Computed values

GaBrF in P$\bar{1}$ was studied in r2SCAN+rVV10, where its hole density of states mass equals 6.3 m_e, its effective density of valence states at 300 K equals 4e+20 per cm³ and its distance to the next valence band equals 0.43 eV.
Within r2SCAN+rVV10, LaPS$_{4}$ in P2$_{1}$/c is found to have a hole density of states mass of 2.7 m_e, an effective density of valence states at 300 K of 1.1e+20 per cm³ and a distance to the next valence band of 0.00 eV.
BiIrBr6 in C2 was studied in r2SCAN+rVV10, where its hole density of states mass equals 3.5 m_e, its effective density of valence states at 300 K equals 1.7e+20 per cm³ and its distance to the next valence band equals 0.34 eV.
BaNiCl$_{5}$ in Immm was studied in r2SCAN+U+rVV10, where its hole density of states mass equals 3.5 m_e, its effective density of valence states at 300 K equals 1.7e+20 per cm³ and its distance to the next valence band of its spin equals 0.04 eV.